| crystal | space group | system | theory | remark | result |
|---|---|---|---|---|---|
| TaCr2 | Fd-3m | - | LDA | - | average DOS within approximately ±0.4 eV of the Fermi level 1.082 states/eV per atom |
| trigonal GaAl3N2As2 | P3m1, trigonal | neutral vacant nitrogen site (next to 4 Al), 32-site supercell | mBEEF | - | average DOS within approximately ±0.4 eV of the Fermi level 0.165 states/eV per atom |
| rhombohedral Mg3RuO6 | R-3, rhombohedral | manganese at the ruthenium position (site 2 of 2), 1/4 substitution | HSE | - | spin polarization P close to the Fermi level 97.34 %; net magnetic moment of the simulation cell (spin only) 7 Bohr magnetons; largest single-site spin moment (m_max) 2.806 Bohr magnetons |
| cubic ZrAg2In(110) surface | Fm-3m, cubic | 9.5 Å thick film | r2SCAN+SOC | - | E_surf 1.25 J m-2 |
| rhombohedral Ti5Ru2C3 | R-3m, rhombohedral | neutral boron interstitial, 40 atoms per supercell, pure elements as reference | SevenNet-0 (machine-learned potential) | - | formation energy E_f -1.51 eV |
| rhombohedral Ga3Al4P6As | R3m, rhombohedral | neutral vacant gallium site (next to 3 As and 1 P), 56-site supercell | r2SCAN+rVV10 | doubtful: the moment doesn't fit the electron count, so bands are partly filled on this k-mesh | net magnetic moment of the simulation cell (spin only) 1.194 Bohr magnetons; largest single-site spin moment (m_max) 0.368 Bohr magnetons |
| Ti8AlS9 | R3m | close pair | GGA-PBEsol | - | average DOS within approximately ±0.4 eV of the Fermi level 0.381 states/eV per atom; pair binding energy (negative = bound) 0.017 eV |
| rhombohedral Ba2RhNi | R3m, rhombohedral | - | GGA-PBEsol | without LO-TO splitting | highest phonon wavenumber at q = 0 (without LO–TO splitting) 231 cm^-1 |
| tetragonal PdAu4Ag4 | I4/mmm, tetragonal | - | MS0 | - | average DOS within approximately ±0.2 eV of the Fermi level 0.249 states/eV per atom |
| rhombohedral Co3Ni2(0001) surface | R-3m, rhombohedral | 10.0 Å thick film | GGA-PBEsol | - | total magnetic moment per atom 1.26 μ_B/atom |
| Be12Fe | I4/mmm | Ti substituting for Fe, 1 in 4 | HSE | doubtful | ΔE_sub -5.71 eV |
| tetragonal Sr2Zn3InAl4 | P-4m2, tetragonal | neutral antisite indium on the aluminum sublattice (site 2 of 3), 30 atoms per supercell, pure elements as reference | r²SCAN | - | formation energy E_f -0.12 eV |